## NaMn2CrCl8 (space group P2/m)
r2SCAN+U shifted to the HSE06 gap results
calculated absorption edge offset above Eg: 0.38 eV
photon energy at which the direct absorption coefficient reaches 10 μm⁻¹: 3.06 eV
linear absorption coefficient (direct transitions, 589 nm): 0.00 per μm
photovoltaic efficiency limit of a 0.5 μm film from direct optical transitions: 7.7 %

## CuSrTeF (space group P4/nmm, No. 129)
r2SCAN shifted to the HSE06 gap results
calculated absorption edge offset above Eg: 0.38 eV
photon energy at which the direct absorption coefficient reaches 10 μm⁻¹: 3.43 eV
linear absorption coefficient (direct transitions, 589 nm): 0.00 per μm
photovoltaic efficiency limit of a 0.5 μm film from direct optical transitions: 5.5 %